Crystal, Symmetry, Method, Remark, Heat of formation [eV per atom], lab value
orthorhombic CuSbS, Pmn2₁, HSE06 hybrid DFT, doubtful: it includes the strain energy of another functional's geometry, -0.09, -
orthorhombic Al₆AsSb₅, Pmm2, DFT (PBEsol), -, -0.15, -
orthorhombic Fe₅Ni₆Al, Immm, PET-OMat-S (machine-learned potential), -, -0.15, -
ScAg2InS4, P2/m, HSE06 hybrid DFT, -, -0.93, -
Pt2Zn, P63/mmc, DFT (PBEsol), -, -0.30, -
tetragonal TiPt₄Al₃, P4/mmm, BLYP, doubtful: it includes the strain energy of another functional's geometry, -0.92, -
monoclinic SnGeSi₄N₈, Pm, PET-MAD-S 1.6+D3(BJ) (machine-learned potential), -, -0.84, -
tetragonal Sr₂Pt₃CdSb₄, P4̄m2, r2SCAN+SOC, -, -0.75, -
Al2Ga3As5, Imm2, HSE06 hybrid DFT, -, -0.54, -
In6Al2N3As5, R3m, r2SCAN meta-GGA, -, -0.16, -
monoclinic Rb₄IrO₄, C2/m, r2SCAN meta-GGA, -, -1.36, -
hexagonal Pd₃C, P6₃22, HSE06 hybrid DFT, doubtful: it includes the strain energy of another functional's geometry, 0.09, -
hexagonal FeN₃O₃Br, P6₃mc, r2SCAN+rVV10, doubtful: it includes the strain energy of another functional's geometry, -0.25, -
trigonal SrCu₂GeSe₄, P3₂21, DFT (PBEsol), -, -0.68, -
trigonal CaAt₂, P3̄m1, PET-MAD-S 1.6+D3(BJ) (machine-learned potential), -, -1.68, -
trigonal Cs₂LiRhF₆, P3̄m1, WC, doubtful: it includes the strain energy of another functional's geometry, -2.37, -
tetragonal BaCdBiH, P4/nmm, DFT (PBEsol), -, -0.53, -
VMn2, Fd-3m, r2SCAN meta-GGA, -, 0.20, -
rhombohedral Mg₂Ir₃Ga, R3̄m, AM05, doubtful: it includes the strain energy of another functional's geometry, -0.26, -
ZnCd3TeSe3, R3m, DFT-LDA, -, -0.50, -
hexagonal PuI₃, P6₃/m, r2SCAN meta-GGA, doubtful: it includes the strain energy of another functional's geometry, -1.54, PuI3 (Cmcm): formation enthalpy -133 kcal/mol (298 K)
RbSiTe2, I4/mcm, r2SCAN meta-GGA, -, -0.47, -
tetragonal Cs₂TiClBr₅, I4mm, r2SCAN meta-GGA, -, -1.93, -
Sr4As2O, I4mm, r2SCAN meta-GGA, -, -1.87, -
tetragonal Ca₂SnSiP₄, I4̄, r2SCAN meta-GGA, -, -0.69, -
monoclinic AlIn₃Ga₄P₆Sb₂, Pm, r2SCAN meta-GGA, -, -0.36, -
La4GeAsSe2, P2/m, vdW-DF-C09, doubtful: it includes the strain energy of another functional's geometry, -1.70, -
orthorhombic TiNbRu₃Al₃, Pmm2, PET-OMat-S (machine-learned potential), -, -0.39, -
monoclinic ScGaCl₆, C2, DFT (PBEsol), doubtful: it includes the strain energy of another functional's geometry, -1.74, -
Be2Zn3Se3Te2, R3m, DFT (PBEsol), -, -0.53, -
rhombohedral CO₂, R3̄c, MACE-MPA-0+D3(BJ) (machine-learned potential), -, -1.51, -
HfTiAg, P4/nmm, LAK, doubtful: it includes the strain energy of another functional's geometry, 0.12, -